When Zr on Zn's site in MgZnSe2 [P-4m2] (an ordered alloy) is calculated with r²SCAN+rVV10, the distance from the Zr atom to its nearest neighbour, Se (charge +1) is 2.61 Å, the displacement of the Zr atom from the lattice site (charge +1) is 0.02 Å, the distance from the Zr atom to its nearest neighbour, Se (charge 0) is 2.69 Å and the displacement of the Zr atom from the lattice site (charge 0) is 0.01 Å.